Calculated properties

## Be35TcO36 (P3m1)
r2SCAN results
magnetic moment per atom: 0.07 μ_B/atom

## NiWO4 (P2/c), transition: Néel
HSE06 fit to orders, Monte Carlo results
T_N from exchange constants fitted to HSE06 energies of spin configurations: 32 K
experimental value: Néel temperature = 67 K (wolframite)

## BiMg2O4 (Fd-3m)
r2SCAN, an upper bound results
ferroelectric double-well depth: 0.0 meV/atom
barrier height ΔE for switching the polarization from +P to −P: 0.0 meV/atom

## bismuth aluminum selenide (BiAl2Se4) (P4/nnc)
r2SCAN+rVV10 results
formation energy per atom: -0.85 eV per atom

## lanthanum magnesium silicide (La2MgSi2) (P4/mbm), (110) face
r2SCAN results
remark: on (110), nearest to Mg and Si
DFT-r2SCAN energy of side-by-side CO2 dissociation products: -4.37 eV

## ordered Hg0.25Zn0.75Se (Pmn2_1)
HSEsol results
atomic volume: 23.7 A^3/atom

## ordered InSb0.75As0.25 (P-43m)
HSE06+D3 results
computed band-gap energy: 0.43 eV

## intermetallic CaMgCu4 (F-43m)
r2SCAN results
formation energy per atom: -0.12 eV per atom

## D022 HfAl3(112)
r2SCAN results
remark: on (112), O next to Hf, H to Al and Hf
r2SCAN E_act for H2O_ads dissociation: 0.55 eV
DFT-r2SCAN energy of side-by-side H2O dissociation products: -1.73 eV
r2SCAN saddle-point energy for H2O dissociation: -0.307 eV

## indium niobium oxide (InNb3O9) (C2/c)
r2SCAN results
B0: 20 GPa

## Nb4AlC3 MAX phase
PBEsol results
magnetic moment per atom: 0.00 μ_B/atom

## FeIr2 (Immm), (110) surface
r2SCAN results
surface energy σ: 2.22 J/m²

## Ag16Cd8Si7CS32(100) (Cm)
r2SCAN results
surface energy σ: 0.23 J/m²

## MoSb2O6 (P-1)
r2SCAN results
computed band-gap energy: 1.75 eV

## intermetallic Ho2TaPt9(113) (P4/mmm)
r2SCAN results
remark: on (113)
ΔE‡_diss from H2S(g) (r²SCAN): 0.00 eV

## platinum zirconium nitride (PtZr23N12) (Pmm2)
r2SCAN results
formation energy per atom: -1.30 eV per atom

## intermetallic Mg7In2 (C2/m)
r2SCAN results
atomic volume: 22.3 A^3/atom

## GaSi3C3N (Pm)
r2SCAN results
magnetic moment per atom: 0.00 μ_B/atom

## copper magnesium gallium sulfide (CuMg2GaS4) (I-42m)
r2SCAN, averaged at 300 K, over all directions results
average hole effective mass: 3.72 m_e

## indium chromium chloride (InCrCl6) (C2)
r2SCAN+rVV10 results
magnetic moment per atom: 0.00 μ_B/atom

## β-InSe, Cu(In) defect
the study of a defect (r2SCAN+rVV10, against HSE06's band edges) results
E_f(defect) at EF = (EV + EC)/2 for the most favorable chemical potentials: 1.34 eV

## Bi6TeO12 (R-3)
G0W0 with spin-orbit coupling results
computed band-gap energy: 3.68 eV

## lanthanum tantalum silicide (LaTaSi) (P4/nmm)
r2SCAN results
computed band-gap energy: 0.00 eV

## Cu2GeTe2S (Cc)
r2SCAN+rVV10 results
shear modulus G: 29 GPa
Young's modulus: 75 GPa

## zinc-blende GaAs (F-43m)
r2SCAN results
magnetic moment per atom: 0.00 μ_B/atom

## dysprosium sulfide (Dy5S4) (R-3m)
r2SCAN results
shear modulus G: 39 GPa
Young's modulus: 103 GPa

## intermetallic U2RhGa3 (Cm)
r2SCAN results
formation energy per atom: -0.48 eV per atom

## titanium tantalum indium carbide (Ti3TaIn2C2) (P3m1), (10-10) face
r2SCAN+rVV10 results
surface energy σ: 2.19 J/m²

## ordered In0.5Ga0.5Bi(102) (I-42d)
RPBE results
remark: on (102), C next to Ga, O to Bi and Ga
RPBE energy of the CO2 dissociation transition state relative to the gas-phase molecule and clean surface: 1.78 eV

## gallium titanium oxide (Ga2Ti2O7) (P2_1/c), (011) face
r2SCAN results
surface energy σ: 1.01 J/m²

## nickel manganese scandium oxide (NiMnSc2O6) (P2_1/c)
r2SCAN+U results
ρ: 5.05 g/cm3
energy relative to competing phases: 22 meV/atom

## CuP2 (P21/c)
r2SCAN results
formation energy per atom: -0.17 eV per atom
experimental value: formation enthalpy = -29 kcal/mol (298 K)